We ran r2SCAN meta-GGA on Zr6FeAl2H10 (P-62c) and found that its elastic constant (C11) is 208 GPa, its elastic constant (C12) is 80.8 GPa, its elastic constant (C13) is 83.9 GPa, its elastic constant (C33) is 242 GPa and its elastic constant (C44) is 64.3 GPa.
We ran r2SCAN shifted to the HSE06 gap+SOC on tetragonal lead yttrium gallium chloride (PbYGaCl6) (P42nm, tetragonal) and found that its refractive index at 589 nm (across c) is 1.99 and its refractive index at 589 nm (along c) is 2.03.
When tetragonal titanium nickel arsenide (TiNi4As2) (P42/mnm, tetragonal) is calculated with r2SCAN meta-GGA, the resistivity times mean free path along worst axis is 19.5 ×10⁻¹⁶ Ω m² and the spin polarisation of current is 5 %.
We ran r2SCAN meta-GGA on Au7Zn3 (C2/m) and found that its states at Fermi level with spin-orbit coupling is 0.29 per eV per atom.
We ran r2SCAN meta-GGA on orthorhombic intermetallic Sc2Ir (Pnma, orthorhombic) and found that its mean interband ε2 from 800 to 2500 nm is 29.
When triclinic C20H18Fe3N4O18 (P-1, triclinic) is calculated with HSE06 hybrid DFT, the calculated least direct gap is 1.77 eV.
When rhombohedral calcium manganese chloride (CaMn3Cl8) (R-3m, rhombohedral) is calculated with HSE06 hybrid DFT, the calculated least direct gap is 4.92 eV.
When hexagonal intermetallic Sc6Rh5Al7 (P63/mcm, hexagonal) is calculated with r2SCAN meta-GGA, the absorption of a small sphere in water (400 to 700 nm) is 18 μm²/μm³ and the absorption of a small sphere in water (700 to 1350 nm) is 4.3 μm²/μm³.
When tetragonal intermetallic CaHf2Ir2 (I4/mmm, tetragonal) is calculated with r2SCAN meta-GGA, the calculated band gap is 0.0 eV.
We ran r2SCAN+U on Mn2Cm3Sb3O14 (R-3m) and found that its electron density of states mass is 0.22 m_e, its effective density of conduction states at 300 K is 2.7e+18 per cm³, its distance to the next conduction band of its spin is 1.88 eV, its distance to the conduction bottom of the other spin is 0.14 eV, its hole mass is 9.9 m_e and its hole density of states mass is 6.6 m_e.
When monoclinic strontium lanthanum osmium oxide (Sr2LaOsO6) (P21/c, monoclinic) is calculated with r2SCAN meta-GGA, the mean electron effective mass is 1.20 electron masses.
When monoclinic SiS2 (C2, monoclinic) is calculated with r2SCAN+rVV10, the distance to the next valence band is 0.25 eV.